{"formula": "thermal ALD of Ni on Ni(111) from Ni(CO)4, then O2", "case": "doses: 10 Pa for 2 s then 100 Pa for 10 s, with 5 s purges", "xc": "a mean-field microkinetic model on rev-vdW-DF2 (worse than guessing on published processes)", "remark": "this model missed its lab check; the growth of metal is probably false, as such processes give oxides; may miss an oxide, with no Hubbard U; the model has no sink for the precursor's carbon, so any that stays limits growth; no sign that the precursor is stable; saturation is unsure, as dense layers rebuild the surface; rests on which adsorbates are assumed to crowd each other; the film may be impure", "highest temperature of the ALD window, scanned from 50 to 400 °C [°C]": 75}
{"formula": "plasma-free ALD of Rh on Rh(211) with (ethylcyclopentadienyl)(1,3-cyclohexadiene)Rh(I) dosed first and H2O second", "case": "doses: 10 Pa for 2 s then 100 Pa for 10 s, with 5 s purges, chd: 1,3-cyclohexadiene", "xc": "a mean-field microkinetic model on rev-vdW-DF2 (worse than guessing on published processes)", "remark": "this model missed its lab check; every site acts as a step edge in the model; the precursor already loosens a ligand as it lands; the model has no sink for the precursor's carbon, so any that stays limits growth; no sign that the precursor is stable; rests on which adsorbates are assumed to crowd each other; the precursor may go on decomposing, so the real window may end far lower; the film may be impure", "highest temperature of the ALD window, scanned from 50 to 400 °C [°C]": 400}
{"formula": "thermal ALD of Cu on Cu(111) from [Cu(Me-amd)]2, then chd", "case": "doses: 10 Pa for 2 s then 100 Pa for 10 s, with 5 s purges, Me-amd: N,N'-dimethylacetamidinate, chd: 1,3-cyclohexadiene", "xc": "a mean-field microkinetic model on rev-vdW-DF2 (worse than guessing on published processes)", "remark": "this model missed its lab check; the precursor already loosens a ligand as it lands; the model has no sink for the precursor's carbon, so any that stays limits growth; no sign that the precursor is stable", "highest temperature of the ALD window, scanned from 50 to 400 °C [°C]": 125}
{"formula": "NiCp2/purge/Si2H6/purge sequence for thermal NiSi2 ALD on NiSi2(111) with Si termination", "case": "doses: 10 Pa for 2 s then 100 Pa for 10 s, with 5 s purges", "xc": "a mean-field microkinetic model on optB88-vdW//rev-vdW-DF2 (worse than guessing on published processes)", "remark": "this model missed its lab check; growth from the precursor alone may be false; the model has no sink for the precursor's carbon, so any that stays limits growth; no sign that the precursor is stable", "highest temperature of the ALD window, scanned from 50 to 400 °C [°C]": 325}
{"formula": "platinum thermal ALD on the Pt(111) surface by alternating PtF6 and CH3OH pulses", "case": "doses: 10 Pa for 2 s then 100 Pa for 10 s, with 5 s purges", "xc": "a mean-field microkinetic model on optB88-vdW//rev-vdW-DF2 (worse than guessing on published processes)", "remark": "this model missed its lab check; depends on steps whose barriers are unknown", "highest temperature of the ALD window, scanned from 50 to 400 °C [°C]": 175}